* gudmundite (FeSbS), (010) surface, outermost layer SbS, subsurface Fe, from the bulk band edges: DFT-r2SCAN conduction band minimum below the vacuum level 4.2 eV
* RbNaTiO3 [C2/c], (010) surface, ending in Rb over O, from the bulk band edges: DFT-r2SCAN conduction band minimum below the vacuum level 0.2 eV
* Sr2SnSbAs [P2_1/m, monoclinic], (001) surface, outermost layer SrSb, subsurface Sn, from the bulk band edges: DFT-HSE06 conduction band minimum below the vacuum level 2.9 eV
* scheelite-type SrMoO4 [I41/a], (001) surface, ending in 2 O over SrMo, from the bulk band edges: DFT-r2SCAN conduction band minimum below the vacuum level 3.3 eV
* Mg2SeS [R-3m, rhombohedral], (10-14) surface, outermost layer Mg2SeS, subsurface Mg2SeS, from the bulk band edges: DFT-r2SCAN conduction band minimum below the vacuum level 2.6 eV
* Cs2RbBiF6 [Fm-3m, cubic], (100) surface, outermost layer a half layer of Cs, subsurface F, from the bulk band edges: DFT-r2SCAN conduction band minimum below the vacuum level -0.3 eV
* YInO3 [P63cm], (10-10) surface, ending in O over YInO, O and YInO3, from the bulk band edges: DFT-HSE06 conduction band minimum below the vacuum level 2.6 eV
* calcium-ferrite-type CaGa2O4 [Pnma], (101) surface, ending in O (out of GaO) over O, Ga (out of GaO) and Ca, from the bulk band edges: DFT-HSE06 conduction band minimum below the vacuum level 3.3 eV